Computed values

- hafnium zirconate (space group Pc, No. 7), H-Ti pair (Hᵢ–Ti_{Hf}), polar orthorhombic phase, Hf and Zr in alternate (001) planes, charge -3, spin 1, about C1 symmetry, nucleus: Ti with 7 O at 2.18 to 2.42 Å, part of the defect and with the most spin: hybrid DFT (HSE06) (remark: transition-metal guests' couplings missed their lab check; much of the isotropic part may be the PAW potential's error; the orbital term is left out, and may be large) ⁴⁷Ti isotropic hyperfine coupling constant 41.4 MHz
- rutile titania, substitutional Tc impurity at the Ti site (Tc_{Ti}), charge +2, spin 1/2, about C2 symmetry, nucleus: Ti with 6 O at 1.87 to 2.04 Å, 3.04 Å from the atom with the most spin, mean of 2 alike: hybrid DFT (HSE06) (remark: hardly checked against measurements for such a metal) ⁴⁷Ti isotropic hyperfine coupling constant -11.0 MHz, dipolar hyperfine constant T for ⁴⁷Ti (A∥ = a_iso + 2T) -1.10 MHz
- baddeleyite-type hafnium dioxide, Ti-S pair (Ti_{Hf}–S_{O}), charge +1, spin 1/2, on the O site with 3 Hf at a mean 2.08 Å, about C1 symmetry, nucleus: Ti with 6 O at 1.87 to 2.45 Å and 1 S at 2.32 Å, part of the defect, 2.32 Å from the atom with the most spin: r2SCAN on HSE06 geometries (remark: transition-metal guests' couplings missed their lab check; this charge is never the stable one; in a test radical the isotropic part was over 25% off the all-electron value) ⁴⁷Ti isotropic hyperfine coupling constant 0.36 MHz, dipolar hyperfine constant T for ⁴⁷Ti (A∥ = a_iso + 2T) -0.61 MHz
- monoclinic zirconium oxide (space group P2₁/c, No. 14), Ti-Sc pair (Ti_{Zr}–Sc_{Zr}), charge 0, spin 1/2, about C1 symmetry, nucleus: Ti with 7 O at 1.81 to 2.44 Å, part of the defect, 4.21 Å from the atom with the most spin: DD-PBE0 on HSE06 geometries (remark: transition-metal guests' couplings missed their lab check; a lower, rearranged state exists) ⁴⁷Ti isotropic hyperfine coupling constant 0.00 MHz, dipolar hyperfine constant T for ⁴⁷Ti (A∥ = a_iso + 2T) -0.04 MHz
- tetragonal strontium titanium oxide, substitutional Os impurity at the Ti site (Os_{Ti}), charge -1, spin 1/2, about C4h symmetry, nucleus: Ti with 6 O at 1.85 to 2.02 Å, 3.87 Å from the atom with the most spin, mean of 2 alike: DD-PBE0 on HSE06 geometries (remark: hardly checked against measurements for such a metal; some of the distortion may be the host's own) ⁴⁷Ti isotropic hyperfine coupling constant -0.60 MHz, dipolar hyperfine constant T for ⁴⁷Ti (A∥ = a_iso + 2T) 0.17 MHz
- magnesia, Ti-Sc pair (Ti_{Mg}–Sc_{Mg}), charge +1, spin 1, about C2v symmetry, nucleus: Ti with 6 O at 2.13 to 2.16 Å, part of the defect and with the most spin: DD-PBE0 on HSE06 geometries (remark: transition-metal guests' couplings missed their lab check; much of the isotropic part may be the PAW potential's error; the orbital term is left out, and may be large) ⁴⁷Ti isotropic hyperfine coupling constant 38.0 MHz
- 4H-carborundum (space group P6₃mc, No. 186), F-Ti pair (Fᵢ–Ti_{Si}), 4H polytype, charge 0, spin 1/2, on the quasi-cubic site of Si, about Cs symmetry, nucleus: Ti with 1 F at 1.87 Å, 4 C at 1.99 to 2.20 Å and 3 Si at 2.53 to 2.58 Å, part of the defect and with the most spin: r2SCAN on HSE06 geometries (remark: transition-metal guests' couplings missed their lab check; this charge is never the stable one; much of the isotropic part may be the PAW potential's error; the orbital term is left out, and may be large; in a test radical the isotropic part was over 25% off the all-electron value) ⁴⁷Ti isotropic hyperfine coupling constant 14.9 MHz